HSE06 at r2SCAN's lattice run on 4H-SiC in #186, C_Si-O_C associate, 4H structure, net charge +2, Cs-symmetric geometry finished: mean distance from C to 3 C neighbours (for the defect's C) = 1.520 Å, mean distance from O to 3 Si neighbours (for the defect's O) = 1.840 Å